DFT results

When the gas-phase dissociative electron attachment e⁻ + GeH3(iBu) → GeH3 + iBu⁻ is calculated with ωB97M-V//ωB97X-D3(BJ) (remark: not checked against measurements), the thermodynamic threshold energy at 0 K is 3.12 eV.